Tl2TbHoSe4 [P2/m, No. 10]; r2SCAN+rVV10; electron density-of-states effective mass: 2.9 m_e; effective density of states in the conduction band at 300 K: 1.3e+20 per cm³; CB1–CB2 separation: 0.01 eV; valence-band hole effective mass: 0.28 m_e; hole DOS effective mass: 0.30 m_e; NV (300 K): 4.2e+18 per cm³
Ba2AtBr3 [P-4m2]; r2SCAN+rVV10; electron density-of-states effective mass: 0.41 m_e; effective density of states in the conduction band at 300 K: 6.6e+18 per cm³; CB1–CB2 separation: 0.00 eV; valence-band hole effective mass: 1.0 m_e; hole DOS effective mass: 3.9 m_e; NV (300 K): 1.9e+20 per cm³
Na2SrThBr8 [P2/m, No. 10]; r2SCAN+rVV10; electron density-of-states effective mass: 21 m_e; effective density of states in the conduction band at 300 K: 2.5e+21 per cm³; CB1–CB2 separation: 0.01 eV; valence-band hole effective mass: 8.6 m_e; hole DOS effective mass: 10 m_e; NV (300 K): 8.1e+20 per cm³
C14H15BrN2O4 [P21, No. 4]; r2SCAN+rVV10; electron density-of-states effective mass: 4.4 m_e; effective density of states in the conduction band at 300 K: 2.3e+20 per cm³; CB1–CB2 separation: 0.00 eV; valence-band hole effective mass: 8.0 m_e; hole DOS effective mass: 6.5 m_e; NV (300 K): 4.2e+20 per cm³
ZnCoTeO6 [P-31c, No. 163]; r2SCAN+U; electron density-of-states effective mass: 7.1 m_e; effective density of states in the conduction band at 300 K: 4.8e+20 per cm³; CB1–CB2 separation within the CBM spin channel: 0.00 eV; valence-band hole effective mass: 6.0 m_e; hole DOS effective mass: 12 m_e; NV (300 K): 1.1e+21 per cm³
Ca2Mg2As2O [I4/mmm, No. 139]; r²SCAN; electron density-of-states effective mass: 0.35 m_e; effective density of states in the conduction band at 300 K: 5.3e+18 per cm³; CB1–CB2 separation: 0.89 eV; valence-band hole effective mass: 0.57 m_e; hole DOS effective mass: 1.7 m_e; NV (300 K): 5.4e+19 per cm³
Cs2Li2ZnF6 [R-3m, No. 166]; r²SCAN; electron density-of-states effective mass: 0.53 m_e; effective density of states in the conduction band at 300 K: 9.8e+18 per cm³; CB1–CB2 separation: 2.04 eV; valence-band hole effective mass: 18 m_e; hole DOS effective mass: 31 m_e; NV (300 K): 4.3e+21 per cm³
Cu2SnS2 [Pm]; r²SCAN; electron density-of-states effective mass: 0.75 m_e; effective density of states in the conduction band at 300 K: 1.6e+19 per cm³; CB1–CB2 separation: 1.53 eV; valence-band hole effective mass: 0.89 m_e; hole DOS effective mass: 2.1 m_e; NV (300 K): 7.7e+19 per cm³
KLi3U4S12 [Im-3, No. 204]; r²SCAN; electron density-of-states effective mass: 11 m_e; effective density of states in the conduction band at 300 K: 9.7e+20 per cm³; CB1–CB2 separation within the CBM spin channel: 0.00 eV; hole DOS effective mass: 38 m_e; NV (300 K): 5.8e+21 per cm³; E(VB) − E(VB−1) in the spin channel of the valence-band maximum: 0.00 eV
K3Cu2Cl9 [P-3m1, No. 164]; r²SCAN; electron density-of-states effective mass: 1.7 m_e; effective density of states in the conduction band at 300 K: 5.4e+19 per cm³; CB1–CB2 separation within the CBM spin channel: 0.45 eV; valence-band hole effective mass: 2.3 m_e; hole DOS effective mass: 6.0 m_e; NV (300 K): 3.7e+20 per cm³
CoPO4 [Cmcm]; r2SCAN+U; electron density-of-states effective mass: 9.1 m_e; effective density of states in the conduction band at 300 K: 6.9e+20 per cm³; CB1–CB2 separation within the CBM spin channel: 0.00 eV; valence-band hole effective mass: 1.3 m_e; hole DOS effective mass: 1.3 m_e; NV (300 K): 3.5e+19 per cm³
Fr2CuCr4O14·2H2O [P-1]; r2SCAN+U; electron density-of-states effective mass: 12 m_e; effective density of states in the conduction band at 300 K: 1.1e+21 per cm³; CB1–CB2 separation within the CBM spin channel: 0.59 eV; spin splitting between the conduction band edges: 0.62 eV; hole DOS effective mass: 11 m_e; NV (300 K): 9.6e+20 per cm³